Calculated properties

[r²SCAN+rVV10] film of NbTe4 (100) on body-centered cubic W (110): work of interfacial separation = 1.94 J/m2, smallest cross-interface atomic separation = 2.68 Å, junction contact potential = -0.101 eV
[r²SCAN+rVV10] Sn (100) bonded to W-ended WC (0001): work of separation (WoS) = 3.09 J/m2, Wad (capped at 2γ_metal) = 1.19 J/m2, Young–Dupré contact angle = 0 °, interfacial distance = 2.38 Å
[r²SCAN+rVV10] film of MgCu2 (111) on SrCO3 (100) (remark: this method failed a lab check: work of separation): work of interfacial separation = 1.08 J/m2
[r²SCAN+rVV10] film of Li (100) on Co2B (110), coincidence cell 4: work of interfacial separation = 2.67 J/m2, smallest cross-interface atomic separation = 2.39 Å, junction contact potential = -1.86 eV
[r²SCAN+rVV10] film of AgAlTe2 (101) on ZnO (11-20): work of interfacial separation = 0.898 J/m2, smallest cross-interface atomic separation = 1.77 Å, interfacial dipole = -0.256 eV
[r²SCAN+rVV10] P-62m CaP(10-10) on I-42d CuInS2(110): work of interfacial separation = 1.35 J/m2, smallest cross-interface atomic separation = 2.28 Å, interfacial dipole = -2.05 eV
[r²SCAN+rVV10] film of Ba2NF (10-14) on Cs2Se3 (010): work of interfacial separation = 0.375 J/m2, smallest cross-interface atomic separation = 3.20 Å, interfacial dipole = 0.179 eV
[r²SCAN+rVV10] Pca21 HfO2(110) on Pnma GeS(001), fit 2: work of interfacial separation = 1.17 J/m2, smallest cross-interface atomic separation = 1.86 Å, interfacial dipole = -0.756 eV
[r²SCAN+rVV10] film of Nb5Te4 (110) on In (101), coincidence cell 4: work of interfacial separation = 0.712 J/m2, smallest cross-interface atomic separation = 3.05 Å, junction contact potential = 0.0226 eV
[r²SCAN+rVV10] film of YNbO4 (010) on LuTaO4 (010): work of interfacial separation = 2.01 J/m2, smallest cross-interface atomic separation = 2.29 Å, interfacial dipole = -0.190 eV
[r²SCAN+rVV10] Fm-3m Ag(100) on I4/mmm Mn2Au(001): work of interfacial separation = 2.37 J/m2, smallest cross-interface atomic separation = 2.60 Å, junction contact potential = 0.316 eV
[r²SCAN+rVV10] film of AlGaAs2 (100) [zincblende (110)] on CuGaSe2 (110): work of interfacial separation = 1.55 J/m2, smallest cross-interface atomic separation = 2.33 Å, interfacial dipole = -0.0418 eV
[r²SCAN+rVV10] film of LaGa2 (10-12) on InPO4 (112) (remark: this method failed a lab check: work of separation): work of interfacial separation = 2.27 J/m2
[r²SCAN+rVV10] film of BP (110) on LaInO3 (100): work of interfacial separation = 2.19 J/m2, smallest cross-interface atomic separation = 1.43 Å, interfacial dipole = 1.47 eV
[r²SCAN+rVV10] film of Pt (110) on YbSi2 (10-11), coincidence cell 3: work of interfacial separation = 4.67 J/m2, smallest cross-interface atomic separation = 2.31 Å
[r²SCAN+rVV10] film of AgCuS (010) on AlInP2 (100) [zincblende (110)], coincidence cell 3: work of interfacial separation = 1.12 J/m2, smallest cross-interface atomic separation = 2.13 Å, interfacial dipole = 0.460 eV
[r²SCAN+rVV10] Fm-3m Xe(110) on Ia-3 Gd2O3(110): work of interfacial separation = 0.183 J/m2, smallest cross-interface atomic separation = 3.36 Å, interfacial dipole = -0.135 eV
[r²SCAN+rVV10] film of Ca2GeO4 (101) on hexagonal MoTe2 (0001): work of interfacial separation = 0.361 J/m2, smallest cross-interface atomic separation = 3.07 Å, interfacial dipole = -0.680 eV
[r²SCAN+rVV10] Pnma NiGe(011) on Fm-3m LaS(100): work of interfacial separation = 1.67 J/m2, smallest cross-interface atomic separation = 2.84 Å, junction contact potential = 2.82 eV
[r²SCAN+rVV10] film of TlAgTe (001) on Nb2O5 (100): work of interfacial separation = 0.485 J/m2, smallest cross-interface atomic separation = 2.40 Å, interfacial dipole = -0.323 eV
[r²SCAN+rVV10] film of MgMoN2 (10-12) on monoclinic Ga2O3 (100): work of interfacial separation = 1.28 J/m2, smallest cross-interface atomic separation = 1.94 Å, interfacial dipole = 0.307 eV
[r²SCAN+rVV10] Fm-3m Cu(111) on Pm-3m Pd3Sn(111), fit 2: work of interfacial separation = 2.93 J/m2, smallest cross-interface atomic separation = 2.46 Å, junction contact potential = 0.342 eV
[r²SCAN+rVV10] Im-3m Na(100) on C2/m CuAl(11-2): work of interfacial separation = 1.12 J/m2, smallest cross-interface atomic separation = 2.75 Å, junction contact potential = -1.72 eV
[r²SCAN+rVV10] Fm-3m CsF(100) on Fm-3m PbSe(100): work of interfacial separation = 0.355 J/m2, smallest cross-interface atomic separation = 3.07 Å, interfacial dipole = -1.57 eV
[r²SCAN+rVV10] film of NbSb2 (20-1) on SrMg2N2 (10-11), coincidence cell 2 (remark: this method failed a lab check: work of separation): work of interfacial separation = 0.768 J/m2
[r²SCAN+rVV10] film of TiAlN2 (001) [rock salt (100)] on body-centered cubic W (110), coincidence cell 4: work of interfacial separation = 3.31 J/m2, smallest cross-interface atomic separation = 2.41 Å, junction contact potential = -3.31 eV
[r²SCAN+rVV10] film of YPt3 (100) on Co2FeGa (100), coincidence cell 2: work of interfacial separation = 5.36 J/m2, smallest cross-interface atomic separation = 2.59 Å, junction contact potential = 1.09 eV
[r²SCAN+rVV10] film of Ge (100) on BeO (11-20), coincidence cell 2: work of interfacial separation = 0.454 J/m2, smallest cross-interface atomic separation = 2.24 Å, interfacial dipole = 0.477 eV
[r²SCAN+rVV10] film of SiC (110) [F-43m] on Ba3W2O9 (11-23): work of interfacial separation = 1.58 J/m2, smallest cross-interface atomic separation = 1.60 Å, interfacial dipole = 1.96 eV
[r²SCAN+rVV10] Fm-3m Al(111) on R-3 ZnGeO3(0001), fit 2 (remark: this method failed a lab check: work of separation): work of interfacial separation = 0.974 J/m2
[r²SCAN+rVV10] film of CoSn (0001) on Cu (100), coincidence cell 4: work of interfacial separation = 3.26 J/m2, smallest cross-interface atomic separation = 2.34 Å, junction contact potential = 0.136 eV
[r²SCAN+rVV10] film of FePt (001) on GaAs (110) (remark: this method failed a lab check: work of separation): work of interfacial separation = 2.47 J/m2